First-principles data

In4N3P (P-43m), S substituting for P, 1 in 4
functional: r²SCAN
lattice constant a: 5.226 Å
mean distance from the doped site to its 4 nearest neighbours: 2.507 Å
change in volume per atom: 0.057 %

Li2AgAl (F-43m), (110) surface, 11.0 Å film
functional: rSCAN
remark: doubtful: it includes the strain energy of another functional's geometry
surface energy: 0.9 J/m2

WTaTe4 (P-6m2, hexagonal)
functional: rev-vdW-DF2
density of states within about 0.4 eV of the Fermi level: 0.445 states/eV per atom

TiZrSiGe (Pm, monoclinic)
functional: GGA-PBEsol
density of states within about 0.4 eV of the Fermi level: 0.410 states/eV per atom

Pb6S5Se (C2/m, monoclinic)
functional: GGA-PBEsol
lowest optical phonon at the zone centre (negative if imaginary): 38.37 cm⁻¹

MoWTe4 (Pmn21, orthorhombic)
functional: PBE+D3(BJ)
volume: 24 Å³/atom

Sn(111) surface (Fm-3m, cubic), 8.2 Å thick layer
functional: r²SCAN
work function: 3.6 eV
experimental value: Sn (phase not stated): work function = 4.4 eV (value at 0 K)

zinc-blende MgSe
functional: GGA-PBE
mean electronic relative permittivity: 4.646
long-wavelength refractive index (mean over directions): 2.155
birefringence (extraordinary less ordinary index): 0.000
experimental value: MgSe (phase not stated): refractive index = 2.42 (at 589 nm); MgSe (rock-salt, Fm-3m): electronic permittivity = 5.95

SnCdPAs(11-20) surface (R3m, rhombohedral), 6.4 Å thick layer
functional: optB88-vdW
work function: 5.1 eV

Cr3Te2Se(11-20) surface (P-6m2, hexagonal), 3.8 Å thick layer
functional: GGA-PBEsol
net magnetic moment: 2.0 μB/atom

MoWGeSi3 (Amm2, orthorhombic)
functional: PET-OMAD-S (machine-learned potential)
bulk modulus: 202 GPa

W (Im-3m), (110) surface, 4.5 Å film
functional: spline MEAM (force field)
surface energy: 2.8 J/m2
experimental value: W (Im-3m): mean surface energy = 2.9 J/m²

rock-salt SrTe
functional: PET-OMat-S (machine-learned potential)
formation energy: -1.8 eV/atom

Hf2Au (I4/mmm), Ti substituting for Hf, under -0.75% of biaxial strain in the (001) plane, 1 in 18
functional: GGA-PBEsol
lattice constant a: 3.185 Å
lattice constant c: 11.60 Å
mean distance from the doped site to its 12 nearest neighbours: 3.021 Å
change in volume per atom: -0.611 %

AlGaSc4N6 (C2/m, monoclinic)
functional: r²SCAN
lattice constant a: 15.99 Å
lattice constant b: 3.112 Å
lattice constant c: 5.391 Å
density: 4.743 g/cm³
mean distance to the nearest neighbour: 2.165 Å
mean distance from Ga to its 6 nearest neighbours: 2.155 Å

Cr2BaAs2(101) surface (I4/mmm, tetragonal), 11.8 Å thick layer
functional: GGA-PBEsol
remark: not the ground state; doubtful: it includes the strain energy of another functional's geometry
surface energy: 1.0 J/m2

FeNaO2 (C2/m, monoclinic), Ca dopant on a Na site, site fraction 1/8
functional: GGA-PBE
remark: doubtful: the moment doesn't fit the electron count, so bands are partly filled on this k-mesh
calculated gap between filled and empty levels: 0.000 eV

RuIrO4 (Cmmm, orthorhombic)
functional: GGA-PBE
density of states within about 0.4 eV of the Fermi level: 0.525 states/eV per atom
highest zone-centre vibration of the computed cell: 684.4 cm⁻¹
Drude plasma energy (mean over directions): 3.294 eV
resistivity times mean free path, ρλ (mean over directions): 14.46 10⁻¹⁶ Ω m²
energy of mixing from RuO2 and IrO2 in the P42/mnm structure: -11.81 meV/atom

Li (Im-3m, cubic)
functional: GGA-PBEsol
lattice constant a: 3.445 Å
density: 0.564 g/cm³
mean distance to the nearest neighbour: 2.983 Å
mean distance from Li to its 8 nearest neighbours: 2.983 Å
experimental value: a = 3.51 Å (bcc, 293 K, 99.92% Li, X-ray diffraction), density = 0.53 g/cm³ (bcc, 298 K)

Fe5Ni (Cmmm), (010) surface, 6.0 Å film
functional: GGA-PBE
net magnetic moment: 2.4 μB/atom

SnGeSSe(11-20) surface (R3m, rhombohedral), 8.0 Å thick layer
functional: GGA-PBEsol
ionization energy: 4.7 eV

Y2CN3Br (Cmmm), O substituting for N (next to 1 C), 8.33% O
functional: GGA-PBE
calculated widest gap near the Fermi level: 1.472 eV
calculated gap between filled and empty levels: 0.090 eV

CsCl-type HgLa(110) surface (Pm-3m, cubic), 8.3 Å thick layer
functional: GGA-PBEsol
density of states within about 0.2 eV of the Fermi level: 1.075 states/eV per atom

NbTa2Si6(001) surface (C222, orthorhombic), 13.1 Å thick layer
functional: GGA-PBEsol
surface energy: 2.7 J/m2